Relaxed structures from a DFT study of these cases:
- an O vacancy with added H and F near the interface of monoclinic HfO2(001) on amorphous SiO2
- an O vacancy near the interface of monoclinic HfO2(001) on amorphous SiO2

They can include metastable forms and reference structures, such as a clean host or a free molecule. Learned potentials proposed many of the starting structures, and made any amorphous part.

A periodic cell (FHHf50O177Si39, charge -2), relaxed in r2SCAN:
268
Lattice="11.4649 0 0 0.1224 11.5557 0 0 0 26.6217" pbc="T T T"
O 10.487 1.843 0.092
O 0.517 4.1 0.058
O 2.883 8.654 0.107
O 7.93 8.823 0.083
O 3.454 11.332 0.073
O 1.181 6.736 0.213
O 6.18 4.181 0.275
O 2.783 2.312 0.492
O 9.624 5.322 0.491
O 0.587 9.325 0.539
O 7.455 0.236 0.648
Hf 5.681 11.415 0.724
O 5.437 7.007 0.81
Hf 3.517 6.791 1.013
Hf 9.994 9.031 0.988
Hf 0.785 2.252 1.237
Hf 7.774 4.497 1.24
Hf 9.146 0.795 1.414
Hf 4.761 3.208 1.387
Hf 0.137 5.586 1.59
Hf 2.431 10.126 1.569
O 3.625 4.887 1.73
Hf 6.837 7.984 1.682
O 1.198 0.325 1.759
O 8.301 2.689 1.781
O 5.881 9.726 1.879
O 10.631 7.361 1.974
O 5.514 1.467 2.353
O 10.158 10.691 2.397
O 0.955 3.81 2.548
O 7.779 6.175 2.459
O 3.334 8.38 2.574
O 10.754 1.776 2.698
O 8.629 8.694 2.707
O 3.909 11.012 2.734
O 6.309 4.043 2.803
O 1.742 6.313 2.775
O 3.615 2.888 3.245
O 8.194 0.59 3.312
O 10.385 5.156 3.252
O 1.311 9.784 3.299
O 5.958 7.622 3.523
Hf 0.252 0.064 3.643
Hf 7.189 2.324 3.685
Hf 2.661 4.644 3.689
Hf 9.529 7.003 3.711
Hf 4.884 9.389 3.748
Hf 4.029 1.073 4.039
Hf 10.915 3.357 4.146
Hf 1.823 7.966 4.134
Hf 8.722 10.318 4.107
Hf 6.364 5.707 4.171
O 2.005 0.825 4.39
O 4.364 5.45 4.438
O 6.699 10.093 4.433
O 8.897 3.107 4.459
O 11.267 7.631 4.517
O 5.937 1.343 5.044
O 10.623 10.575 5.049
O 1.382 3.66 5.091
O 8.276 5.955 5.105
O 3.722 8.27 5.156
O 11.202 1.501 5.313
O 8.983 8.421 5.346
O 4.423 10.761 5.339
O 6.645 3.821 5.359
O 2.112 6.111 5.377
O 3.67 2.042 5.931
O 10.565 4.366 5.97
O 1.432 8.953 5.95
O 8.35 11.262 5.966
O 6.017 6.593 6.059
Hf 1.66 1.775 6.26
Hf 8.538 4.087 6.326
Hf 10.896 8.678 6.321
Hf 6.342 10.993 6.288
Hf 3.983 6.403 6.359
Hf 9.979 0.439 6.705
Hf 5.402 2.78 6.716
Hf 3.179 9.682 6.732
Hf 0.84 5.106 6.762
Hf 7.76 7.38 6.776
O 8.952 2.217 7.027
O 2.171 11.457 6.987
O 4.398 4.55 7.086
O 6.766 9.144 7.082
O 11.345 6.885 7.171
O 6.311 1.061 7.68
O 1.739 3.389 7.69
O 8.651 5.689 7.75
O 10.989 10.3 7.658
O 4.098 7.988 7.766
O 0.177 1.349 7.91
O 4.868 10.559 7.933
O 7.063 3.684 7.964
O 2.504 5.971 8.001
O 9.41 8.244 8.02
O 2.144 9.374 8.538
O 8.988 0.161 8.583
O 4.427 2.496 8.575
O 11.285 4.794 8.599
O 6.764 7.093 8.685
Hf 1.181 11.169 8.834
Hf 7.998 1.94 8.874
Hf 3.417 4.263 8.941
Hf 5.751 8.849 8.941
Hf 10.312 6.566 9.032
Hf 4.863 0.634 9.277
Hf 0.262 2.96 9.312
Hf 7.2 5.246 9.41
Hf 2.587 7.584 9.427
Hf 9.463 9.861 9.357
O 2.84 0.373 9.554
O 9.713 2.712 9.63
O 7.469 9.615 9.728
O 5.18 4.976 9.821
O 0.607 7.164 9.875
O 11.386 10.137 10.189
O 6.763 0.87 10.301
O 2.141 3.228 10.272
O 9.062 5.478 10.398
O 4.516 7.803 10.398
O 0.593 1.03 10.505
O 5.221 10.293 10.537
O 7.409 3.359 10.553
O 2.9 5.669 10.617
O 9.776 7.968 10.736
O 4.486 1.62 11.092
O 2.184 8.809 11.124
O 11.365 3.957 11.197
O 9.081 10.907 11.202
Hf 2.486 1.292 11.396
Hf 9.323 3.706 11.502
O 6.811 6.149 11.491
Hf 4.807 5.96 11.588
Hf 7.147 10.493 11.644
Hf 0.209 8.22 11.709
Hf 10.921 11.453 11.754
Hf 6.316 2.204 11.854
Hf 3.902 9.509 11.886
F 9.895 1.768 12.009
Hf 1.653 4.615 11.994
O 2.92 11.156 12.244
Hf 8.486 7.035 12.34
O 7.566 8.77 12.389
O 5.179 3.903 12.514
O 1.544 6.852 12.601
O 11.121 9.78 12.725
O 2.665 2.905 12.788
O 7.305 0.625 13.045
O 4.072 7.754 13.007
O 7.916 2.962 13.066
O 9.451 4.962 13.06
O 5.415 10.566 13.138
O 10.556 7.09 13.22
O 0.477 0.615 13.324
O 3.412 5.392 13.27
Si 4.093 3.186 13.521
O 4.954 1.71 13.625
Si 2.82 6.879 13.591
O 0.568 4.756 13.651
Si 10.689 5.58 13.917
Si 8.227 1.653 13.989
Si 4.993 0.147 14.247
H 9.591 1.199 14.175
O 7.965 6.819 14.297
O 1.594 9.754 14.31
Si 0.654 11.126 14.53
O 3.69 11.451 14.92
O 3.804 3.48 15.053
O 2.423 7.361 15.094
O 10.659 10.712 15.15
O 5.96 0.188 15.545
O 7.749 1.957 15.522
O 10.498 5.404 15.531
Si 1.771 8.765 15.588
Si 8.107 7.391 15.771
O 9.132 8.652 15.759
O 1.252 0.238 15.866
O 0.302 8.592 16.23
Si 10.411 9.503 16.188
Si 2.83 11.206 16.25
Si 6.558 1.39 16.449
O 6.678 7.852 16.367
Si 4.271 3.573 16.574
O 2.731 9.611 16.597
O 5.563 2.626 16.793
O 4.518 5.144 16.825
O 8.637 6.362 16.946
Si 10.074 5.645 17.066
O 3.337 0.418 17.516
O 3.073 3.061 17.535
O 4.439 7.705 17.596
O 10.142 10.124 17.647
Si 5.958 8.277 17.729
O 11.192 6.595 17.766
O 7.016 0.752 17.86
Si 3.954 6.193 17.92
O 6.17 9.861 17.887
O 2.351 6.125 18.009
O 9.999 4.382 18.124
Si 2.87 1.703 18.384
O 1.321 1.539 18.778
Si 0.958 6.372 18.782
Si 6.856 11.007 18.796
O 6.513 7.627 19.123
Si 9.895 10.483 19.183
O 4.67 5.733 19.301
O 8.29 10.581 19.443
O 10.525 0.31 19.533
Si 10.619 4.268 19.646
O 3.85 1.759 19.657
O 0.563 5.08 19.678
O 1.147 7.68 19.688
Si 0.205 1.366 19.937
O 5.753 11.299 19.939
Si 5.952 6.409 20.023
O 10.897 2.76 20.107
O 10.577 9.341 20.114
O 7.17 5.381 20.243
O 1.68 10.094 20.5
Si 0.593 8.877 20.59
Si 4.669 0.808 20.676
O 9.639 4.885 20.778
O 0.993 0.935 21.3
O 5.711 1.749 21.459
Si 8.188 5.014 21.45
O 5.386 6.845 21.484
O 3.526 0.039 21.56
Si 2.069 11.208 21.635
O 5.143 4.223 22.004
O 7.666 3.588 22.077
O 0.511 8.406 22.133
Si 6.164 3.01 22.345
Si 4.981 5.731 22.593
O 8.195 6.215 22.563
O 1.669 10.561 23.076
O 3.502 5.877 23.153
Si 0.7 9.29 23.474
O 5.985 5.865 23.85
O 6.036 2.457 23.865
Si 7.384 6.642 23.93
O 10.723 9.784 23.968
O 7.106 8.204 24.209
O 10.138 0.695 24.317
O 11.226 2.988 24.417
O 1.724 4.638 24.384
O 8.252 10.446 24.502
O 3.527 1.448 24.582
Si 3.213 5.185 24.607
O 1.321 8.381 24.637
O 10.741 5.523 24.738
Si 9.784 10.777 24.814
Si 4.809 2.435 24.905
O 4.171 3.909 24.916
Si 0.33 4.357 25.074
Si 11.095 1.609 25.209
O 8.189 6.054 25.2
Si 7.252 9.429 25.295
O 1.128 1.044 25.633
Si 9.703 6.243 25.749
O 5.923 10.209 25.721
O 3.45 6.225 25.752
Si 2.753 1.098 25.973
O 10.155 7.75 25.985
Si 1.38 8.225 26.239
O 5.238 1.841 26.362
O 9.97 10.775 26.421

A periodic cell (FHHf50O177Si39, charge -1, net moment 1 μB), relaxed in r2SCAN:
268
Lattice="11.4649 0 0 0.1224 11.5557 0 0 0 26.6217" pbc="T T T"
O 0.526 4.086 0.05
O 10.505 1.835 0.095
O 2.892 8.65 0.097
O 7.947 8.836 0.094
O 3.463 11.33 0.072
O 1.182 6.736 0.207
O 6.193 4.175 0.279
O 2.797 2.308 0.501
O 9.652 5.316 0.501
O 0.601 9.325 0.521
O 7.464 0.247 0.636
Hf 5.687 11.411 0.711
O 5.466 7.02 0.763
Hf 3.556 6.792 0.981
Hf 10.009 9.027 0.979
Hf 0.797 2.246 1.213
Hf 7.791 4.498 1.235
Hf 9.143 0.79 1.404
Hf 4.769 3.207 1.378
Hf 0.158 5.594 1.583
Hf 2.438 10.117 1.551
O 3.647 4.9 1.736
Hf 6.851 7.986 1.674
O 1.218 0.326 1.754
O 8.336 2.691 1.785
O 5.898 9.731 1.885
O 10.655 7.364 1.984
O 5.515 1.461 2.351
O 10.167 10.698 2.395
O 0.954 3.785 2.531
O 7.785 6.176 2.451
O 3.334 8.376 2.568
O 10.845 1.764 2.723
O 8.645 8.684 2.71
O 3.917 10.992 2.742
O 6.328 4.035 2.802
O 1.733 6.293 2.793
O 3.601 2.875 3.222
O 10.375 5.141 3.225
O 8.192 0.58 3.296
O 1.301 9.764 3.275
O 5.935 7.6 3.497
Hf 0.256 0.028 3.648
Hf 7.192 2.32 3.685
Hf 2.671 4.638 3.691
Hf 9.539 6.996 3.711
Hf 4.888 9.372 3.746
Hf 4.028 1.073 4.023
Hf 10.911 3.371 4.148
Hf 1.828 7.952 4.135
Hf 8.715 10.313 4.102
Hf 6.367 5.702 4.17
O 1.989 0.819 4.373
O 6.703 10.053 4.444
O 8.903 3.093 4.455
O 4.37 5.416 4.456
O 11.28 7.593 4.536
O 5.926 1.333 5.023
O 10.606 10.574 5.033
O 1.371 3.662 5.08
O 8.275 5.952 5.097
O 3.715 8.271 5.157
O 11.203 1.494 5.306
O 4.425 10.752 5.332
O 6.653 3.805 5.357
O 2.124 6.112 5.395
O 9.003 8.409 5.356
O 3.654 2.064 5.888
O 1.43 8.981 5.921
O 8.34 11.273 5.942
O 10.56 4.391 5.951
O 6.015 6.601 6.046
Hf 1.649 1.764 6.265
Hf 8.533 4.082 6.33
Hf 10.907 8.657 6.335
Hf 6.336 10.974 6.302
Hf 3.987 6.385 6.381
Hf 9.963 0.443 6.704
Hf 5.379 2.77 6.708
Hf 3.182 9.67 6.749
Hf 0.839 5.099 6.774
Hf 7.756 7.367 6.79
O 8.966 2.228 7.025
O 2.192 11.459 6.989
O 4.431 4.557 7.115
O 6.768 9.136 7.088
O 11.376 6.894 7.196
O 6.282 1.068 7.642
O 10.963 10.3 7.627
O 1.728 3.379 7.68
O 8.645 5.674 7.738
O 4.081 7.973 7.768
O 0.171 1.329 7.897
O 4.86 10.541 7.927
O 7.065 3.664 7.962
O 2.52 5.943 8.031
O 9.41 8.227 8.015
O 8.954 0.143 8.54
O 4.367 2.465 8.521
O 2.103 9.336 8.517
O 11.268 4.78 8.585
O 6.742 7.061 8.683
Hf 1.173 11.155 8.837
Hf 7.989 1.937 8.889
Hf 3.408 4.237 8.972
Hf 5.747 8.84 8.975
Hf 10.299 6.555 9.05
Hf 4.84 0.632 9.289
Hf 0.246 2.951 9.324
Hf 7.165 5.216 9.429
Hf 9.424 9.859 9.366
Hf 2.579 7.58 9.471
O 2.822 0.308 9.573
O 9.711 2.673 9.633
O 7.45 9.604 9.716
O 5.16 4.917 9.866
O 0.603 7.127 9.896
O 6.768 0.846 10.226
O 11.368 10.132 10.169
O 2.115 3.217 10.273
O 9.023 5.45 10.345
O 4.516 7.773 10.407
O 0.581 1.016 10.479
O 7.414 3.318 10.535
O 5.192 10.293 10.534
O 2.91 5.632 10.652
O 9.761 7.954 10.713
O 4.429 1.663 11.036
O 2.186 8.814 11.133
O 11.341 3.962 11.188
O 9.073 10.939 11.15
Hf 2.467 1.253 11.418
Hf 9.277 3.703 11.516
O 6.781 6.138 11.513
Hf 4.79 5.896 11.662
Hf 0.183 8.219 11.715
Hf 7.11 10.621 11.654
Hf 10.901 11.453 11.738
Hf 6.305 2.08 11.911
Hf 3.934 9.489 11.921
F 9.894 1.776 12.005
Hf 1.616 4.598 12.03
O 2.985 11.146 12.285
Hf 8.424 7.116 12.373
O 7.525 8.812 12.36
O 5.128 3.839 12.57
O 1.515 6.843 12.587
O 11.08 9.784 12.707
O 2.616 2.876 12.797
O 9.405 4.998 13.028
O 4.058 7.704 13.009
O 7.47 0.61 13.147
O 7.903 2.982 13.058
O 0.553 0.642 13.235
O 10.525 7.117 13.215
O 5.451 10.467 13.194
O 3.353 5.378 13.305
Si 4.057 3.077 13.544
O 4.864 1.58 13.625
O 0.502 4.767 13.648
Si 2.776 6.873 13.602
Si 10.626 5.603 13.915
Si 8.305 1.735 14.041
H 9.725 1.507 14.248
Si 5.009 0.041 14.3
O 7.992 6.883 14.331
O 1.566 9.806 14.306
Si 0.708 11.228 14.508
O 3.78 11.173 15.03
O 3.766 3.399 15.067
O 2.34 7.396 15.079
O 10.691 10.881 15.118
O 10.428 5.409 15.523
O 6.013 0.206 15.552
O 7.786 2.003 15.568
Si 1.629 8.776 15.563
O 8.961 8.937 15.654
O 1.352 0.358 15.795
Si 8.111 7.551 15.77
O 0.103 8.583 16.048
Si 10.326 9.644 16.094
Si 2.812 11.15 16.302
O 6.647 7.862 16.37
Si 6.588 1.406 16.464
Si 4.268 3.551 16.574
O 2.48 9.594 16.692
O 5.573 2.627 16.796
O 4.518 5.13 16.78
O 8.782 6.653 16.974
Si 10.12 5.759 17.066
O 3.337 0.373 17.55
O 3.086 3.038 17.553
O 4.439 7.701 17.614
O 10.16 10.21 17.591
O 11.349 6.604 17.699
Si 5.951 8.295 17.742
O 7.023 0.764 17.883
Si 4.011 6.166 17.915
O 6.148 9.88 17.89
O 2.424 6.062 18.069
O 9.958 4.526 18.153
Si 2.879 1.679 18.396
O 1.327 1.514 18.778
Si 1.03 6.365 18.799
Si 6.861 11.01 18.802
O 6.535 7.653 19.129
Si 9.905 10.49 19.145
O 4.778 5.686 19.261
O 8.301 10.556 19.419
O 10.519 0.308 19.558
Si 10.618 4.309 19.648
O 3.861 1.745 19.668
O 0.569 5.101 19.699
O 1.213 7.682 19.697
Si 0.198 1.378 19.927
O 10.886 2.777 20.035
Si 6.005 6.414 20.017
O 10.605 9.317 20.027
O 5.773 11.291 19.965
O 7.236 5.414 20.267
O 1.678 10.12 20.496
Si 0.611 8.886 20.558
Si 4.678 0.798 20.689
O 9.684 4.881 20.841
O 0.985 0.965 21.303
O 5.718 1.739 21.48
Si 8.225 5.015 21.483
O 5.396 6.838 21.47
O 3.524 0.046 21.577
Si 2.061 11.233 21.631
O 5.162 4.218 22.002
O 7.683 3.586 22.089
O 0.493 8.43 22.109
Si 6.182 3.006 22.344
Si 4.992 5.728 22.577
O 8.222 6.201 22.614
O 3.51 5.862 23.138
O 1.651 10.581 23.075
Si 0.698 9.296 23.454
O 6.055 2.467 23.875
O 5.978 5.868 23.853
Si 7.383 6.627 23.955
O 10.724 9.768 23.987
O 7.119 8.193 24.231
O 10.146 0.686 24.317
O 11.215 2.989 24.411
O 1.726 4.633 24.377
O 8.253 10.451 24.511
O 3.54 1.445 24.579
Si 3.219 5.176 24.588
O 1.328 8.379 24.616
O 10.739 5.521 24.739
Si 9.788 10.771 24.815
Si 4.822 2.436 24.899
O 4.171 3.904 24.936
Si 0.331 4.355 25.062
Si 11.099 1.609 25.197
O 8.174 6.043 25.245
Si 7.262 9.425 25.297
O 1.14 1.079 25.648
O 3.446 6.221 25.737
O 5.93 10.2 25.73
Si 9.703 6.233 25.754
Si 2.771 1.102 25.969
O 10.155 7.74 25.995
Si 1.39 8.221 26.215
O 5.241 1.837 26.363
O 9.973 10.778 26.428

A periodic cell (FHHf50O177Si39), relaxed in r2SCAN:
268
Lattice="11.4649 0 0 0.1224 11.5557 0 0 0 26.6217" pbc="T T T"
O 0.539 4.091 0.047
O 10.498 1.845 0.095
O 2.893 8.657 0.102
O 7.947 8.844 0.103
O 3.459 11.333 0.083
O 1.19 6.741 0.217
O 6.164 4.175 0.291
O 2.791 2.31 0.509
O 9.656 5.308 0.525
O 0.598 9.325 0.527
O 7.46 0.256 0.631
Hf 5.686 11.411 0.686
O 5.471 7.019 0.76
Hf 3.558 6.793 0.961
Hf 10.004 9.031 0.977
Hf 0.789 2.25 1.213
Hf 7.769 4.506 1.233
Hf 9.135 0.8 1.4
Hf 4.742 3.206 1.38
Hf 0.148 5.596 1.583
Hf 2.425 10.119 1.553
O 3.627 4.91 1.746
Hf 6.839 7.999 1.674
O 1.205 0.331 1.768
O 8.317 2.7 1.792
O 5.87 9.738 1.885
O 10.645 7.369 1.996
O 5.494 1.464 2.361
O 10.149 10.706 2.401
O 0.933 3.789 2.537
O 7.769 6.181 2.458
O 3.312 8.374 2.572
O 10.828 1.769 2.729
O 8.63 8.689 2.718
O 6.311 4.042 2.814
O 1.701 6.294 2.814
O 3.885 10.99 2.766
O 3.571 2.874 3.23
O 10.358 5.144 3.237
O 8.171 0.584 3.296
O 1.275 9.764 3.277
O 5.913 7.602 3.498
Hf 0.234 0.027 3.648
Hf 7.166 2.32 3.682
Hf 2.646 4.64 3.692
Hf 9.518 6.995 3.709
Hf 4.86 9.371 3.746
Hf 4.003 1.075 4.024
Hf 10.883 3.374 4.147
Hf 1.8 7.954 4.13
Hf 8.69 10.319 4.097
Hf 6.343 5.707 4.168
O 1.963 0.815 4.396
O 6.677 10.059 4.448
O 8.875 3.091 4.472
O 4.346 5.416 4.469
O 11.252 7.593 4.553
O 5.897 1.335 5.035
O 10.577 10.575 5.046
O 1.339 3.664 5.091
O 8.247 5.952 5.109
O 3.679 8.273 5.162
O 11.172 1.493 5.321
O 4.396 10.75 5.343
O 6.622 3.806 5.379
O 2.095 6.112 5.406
O 8.973 8.409 5.367
O 3.626 2.07 5.902
O 1.394 8.999 5.922
O 8.311 11.281 5.946
O 10.527 4.39 5.964
O 5.987 6.611 6.051
Hf 1.62 1.767 6.269
Hf 8.505 4.081 6.336
Hf 10.877 8.66 6.334
Hf 6.306 10.982 6.294
Hf 3.958 6.386 6.375
Hf 9.933 0.442 6.702
Hf 5.348 2.771 6.714
Hf 3.137 9.681 6.743
Hf 0.804 5.103 6.772
Hf 7.73 7.367 6.783
O 8.93 2.223 7.047
O 2.171 11.477 7.031
O 4.402 4.558 7.133
O 6.733 9.139 7.092
O 11.346 6.899 7.211
O 6.245 1.068 7.658
O 1.694 3.384 7.696
O 10.92 10.303 7.653
O 8.609 5.679 7.755
O 4.037 7.986 7.768
O 0.134 1.329 7.919
O 4.816 10.55 7.931
O 7.043 3.658 7.996
O 2.484 5.951 8.032
O 9.377 8.233 8.03
O 8.894 0.132 8.545
O 4.324 2.457 8.549
O 2.046 9.34 8.518
O 11.231 4.78 8.598
O 6.691 7.057 8.684
Hf 7.947 1.912 8.882
Hf 5.694 8.831 8.935
Hf 1.126 11.16 8.865
Hf 3.367 4.242 8.971
Hf 10.274 6.56 9.059
Hf 4.763 0.625 9.288
Hf 0.228 2.951 9.325
Hf 7.139 5.235 9.433
Hf 9.415 9.859 9.366
Hf 2.518 7.584 9.455
O 9.664 2.662 9.648
O 2.763 0.286 9.656
O 7.424 9.57 9.714
O 5.129 4.899 9.88
O 0.562 7.147 9.92
O 11.297 10.182 10.217
O 6.655 0.869 10.263
O 2.096 3.199 10.292
O 8.992 5.478 10.38
O 4.468 7.753 10.397
O 0.511 1.036 10.511
O 5.163 10.251 10.514
O 7.37 3.334 10.573
O 2.864 5.641 10.629
O 9.736 7.979 10.729
O 4.397 1.623 11.1
O 2.136 8.852 11.121
O 11.327 3.98 11.179
O 8.98 10.998 11.168
Hf 2.362 1.231 11.504
Hf 9.312 3.651 11.515
O 6.744 6.122 11.517
Hf 4.746 5.959 11.626
Hf 7.075 10.443 11.607
Hf 0.152 8.272 11.745
Hf 6.21 2.198 11.819
Hf 10.797 11.541 11.8
H 10.026 1.901 11.942
Hf 3.877 9.484 11.908
Hf 1.609 4.613 12.024
Hf 8.46 7.019 12.345
O 7.556 8.751 12.35
O 3.033 11.165 12.358
O 5.122 3.799 12.608
O 1.505 6.885 12.603
O 11.03 9.844 12.745
O 2.589 2.893 12.815
O 7.099 0.617 12.979
O 7.991 2.837 13.004
O 9.378 4.96 13.041
O 4.054 7.724 12.997
O 5.465 10.439 13.097
O 0.659 0.643 13.168
O 10.517 7.077 13.177
O 3.356 5.399 13.254
Si 4.023 3.038 13.577
O 0.496 4.762 13.636
Si 2.778 6.885 13.599
F 9.49 0.673 13.73
O 4.749 1.522 13.682
Si 8.142 1.503 13.881
Si 10.612 5.577 13.919
O 8.054 6.902 14.318
O 1.642 9.758 14.255
Si 5.159 11.518 14.271
Si 0.878 11.234 14.465
O 3.782 3.474 15.071
O 2.395 7.373 15.097
O 3.981 10.832 15.104
O 10.955 10.923 15.263
O 6.105 0.179 15.466
O 7.983 1.789 15.455
O 10.416 5.368 15.518
Si 1.635 8.741 15.538
O 9.005 9.053 15.512
O 1.654 0.428 15.616
Si 8.203 7.639 15.726
O 0.091 8.482 15.915
Si 10.405 9.632 16.057
Si 2.935 11.074 16.294
Si 6.704 1.355 16.39
O 6.745 7.899 16.361
Si 4.41 3.556 16.54
O 5.759 2.654 16.589
O 2.375 9.594 16.719
O 4.659 5.125 16.788
O 8.955 6.829 16.947
Si 10.203 5.811 17.058
O 3.457 0.319 17.531
O 3.291 2.987 17.549
O 11.524 6.556 17.62
O 4.535 7.69 17.613
O 10.208 10.056 17.591
Si 6.043 8.297 17.743
O 7.076 0.762 17.838
Si 4.131 6.148 17.93
O 6.215 9.887 17.889
O 2.552 6.016 18.12
O 9.966 4.622 18.18
Si 2.997 1.635 18.371
O 1.429 1.512 18.697
Si 1.133 6.337 18.794
Si 6.935 11.015 18.794
O 6.634 7.658 19.128
Si 9.984 10.459 19.122
O 4.912 5.669 19.262
O 10.631 0.284 19.437
O 8.383 10.584 19.396
Si 10.665 4.315 19.645
O 3.932 1.698 19.672
O 0.62 5.098 19.697
O 1.263 7.667 19.682
Si 0.285 1.37 19.837
O 10.95 2.759 19.924
Si 6.113 6.422 20.031
O 5.865 11.293 19.97
O 10.664 9.319 20.055
O 7.349 5.434 20.297
O 1.751 10.091 20.488
Si 0.674 8.866 20.559
Si 4.746 0.769 20.709
O 9.764 4.817 20.896
O 1.06 0.958 21.222
O 5.768 1.721 21.507
Si 8.302 4.992 21.527
O 5.469 6.837 21.472
O 3.585 0.014 21.584
Si 2.113 11.223 21.609
O 5.203 4.211 21.984
O 7.722 3.573 22.118
O 0.549 8.418 22.111
Si 6.215 3.002 22.359
Si 5.032 5.72 22.563
O 8.288 6.17 22.669
O 3.543 5.857 23.113
O 1.661 10.601 23.056
Si 0.721 9.307 23.446
O 6.059 2.481 23.893
O 6.004 5.844 23.851
Si 7.404 6.605 23.978
O 10.743 9.774 23.976
O 7.137 8.173 24.241
O 10.148 0.691 24.319
O 11.24 2.989 24.409
O 1.72 4.68 24.36
O 8.266 10.439 24.506
O 3.536 1.445 24.584
Si 3.225 5.191 24.566
O 1.34 8.396 24.622
O 10.722 5.511 24.752
Si 9.8 10.769 24.808
Si 4.814 2.442 24.9
O 4.152 3.905 24.934
Si 0.339 4.363 25.058
Si 11.1 1.613 25.198
O 8.158 6.028 25.298
Si 7.273 9.417 25.292
O 1.135 1.077 25.666
O 3.457 6.236 25.717
O 5.938 10.194 25.721
Si 9.698 6.223 25.775
Si 2.768 1.104 25.974
O 10.152 7.732 26.008
Si 1.391 8.226 26.216
O 5.228 1.838 26.367
O 9.976 10.778 26.426
